Computed values

| Crystal | Symmetry | Theory | Result |
|---|---|---|---|
| mercury telluride HgTe | P3221, No. 154 | r2SCAN+rVV10 | second-order elastic constant C11 43.4 GPa; second-order elastic constant C12 11.9 GPa; second-order elastic constant C13 20.6 GPa; second-order elastic constant C33 51.0 GPa; second-order elastic constant C44 19.0 GPa; second-order elastic constant C14 10.0 GPa |
| CuZn5 | P-62m | r²SCAN | real permittivity ε′ at 633 nm 2.2; imaginary part of the dielectric function at 633 nm 43 |
| rubidium copper manganese chloride RbCu2MnCl8 | P-1, No. 2 | r2SCAN+U+rVV10 | nearest-neighbour bond length d(Cu–Cl) 2.29 Å; nearest-neighbour bond length d(Mn–Cl) 2.30 Å; nearest-neighbour bond length d(Rb–Cl) 3.34 Å |
| thallium silver molybdenum chloride TlAg2MoCl8 | P-1, No. 2 | r2SCAN+U+rVV10 | in-plane electron effective mass 2.3 mₑ; density of states effective mass for electrons 1.9 mₑ; effective density of states at the conduction band edge at 300 K 6.3e+19 cm⁻³; E(next same-spin CB) − E(lowest CB) 0.29 eV; mh* 8.9 mₑ; in-plane hole effective mass 6.5 mₑ |
| BaMgSiO4 | P63, No. 173 | r2SCAN + SOC | spin splitting of the valence band 5 meV; spin-orbit-induced spin splitting in the conduction band 0.00 meV |
| MoNi6Pd intermetallic | P4/mmm, No. 123 | r²SCAN | volume 11.6 Å^3/atom |
| KPaSe2S | P4/mmm, No. 123 | r2SCAN+rVV10 | effective mass of holes in the a–b plane 0.32 mₑ; c-axis hole effective mass 27 mₑ |
| Ba2ZnSi2O7 | C2/c | r²SCAN | second-order elastic constant C11 167 GPa; second-order elastic constant C12 53.4 GPa; second-order elastic constant C13 59.7 GPa; second-order elastic constant C22 130 GPa; second-order elastic constant C23 50.8 GPa; second-order elastic constant C33 150 GPa |